First-principles data

Within HSE06, interstitial Ti in monoclinic HfO2 (P21/c) (net spin 0 μB at charge +2 and 1 μB at charge +1) (remark: the spin is unsure; a lower electronic state was found; the host also self-traps holes; such values missed their lab check) is found to have an emission FWHM at 0 K for hole capture in charge state +1 of 0.50 eV.